Simulation summary

Compound; Space group; Theory; Atomic volume [Å³/atom]
ordered InAs0.75Sb0.25; Cm, No. 8; r2SCAN+D4; 29.8